orthorhombic CsPbBr3 (-0.8% axial strain in the [001] direction) was studied in r2SCAN, where its longest center-to-vertex distance in the Br coordination polyhedron equals 3.235 angstrom and its average transverse strain equals 0.249 %.
Sr2OIBr (Ima2) (-1.5% biaxial strain in the (100) plane) was studied in r2SCAN, where its longest center-to-vertex distance in the Br coordination polyhedron equals 3.150 angstrom.
Within r²SCAN+rVV10, WOBr3 (C2/m, no. 12) (-1% axial strain in the [100] direction) is found to have a longest center-to-vertex distance in the Br coordination polyhedron of 2.640 angstrom.
Within r2SCAN, AcBr2I (Cmcm, no. 63) (+1% axial strain in the [010] direction) is found to have a longest center-to-vertex distance in the Br coordination polyhedron of 4.019 angstrom and an average transverse strain of -0.230 %.